Ho3N2Se (P-3m1), spin-orbit: if heavy by r²SCAN => α²F-weighted log-average phonon energy from r2SCAN, including any correction for SOC 24.8 meV, λ × mean-squared phonon energy from r2SCAN (SOC correction included, if any) 301 meV²